Computed values

Ca2Ag3Zn (Fmmm) / r2SCAN / lightness (L*) 88 / a* -2 / CIELAB b* -2 / colour coordinate C* (CIELAB) 3
Hf6AlBi2 (P-62m) / r2SCAN / lightness (L*) 79 / a* -6 / CIELAB b* 13 / colour coordinate C* (CIELAB) 14
AuNa₄Tl (Fmmm) / r2SCAN / lightness (L*) 89 / a* -3 / CIELAB b* 3 / colour coordinate C* (CIELAB) 4
Ca₃I₈Tl (R-3m) / r2SCAN+rVV10 / lightness (L*) 39 / a* 0.00 / CIELAB b* -6 / colour coordinate C* (CIELAB) 6
Pd4Ag3Zn (I4/mmm) / r2SCAN / lightness (L*) 82 / a* -1 / CIELAB b* 5 / colour coordinate C* (CIELAB) 5
NbTa₃W (C2/m) / r2SCAN / lightness (L*) 75 / a* 1 / CIELAB b* 0.00 / colour coordinate C* (CIELAB) 1
GaPtZn₂ (P6₃/mmc) / r2SCAN / lightness (L*) 75 / a* 3 / CIELAB b* -5 / colour coordinate C* (CIELAB) 5
Nb4GeC2S (P-6m2) / r2SCAN / lightness (L*) 79 / a* 0.00 / CIELAB b* 7 / colour coordinate C* (CIELAB) 7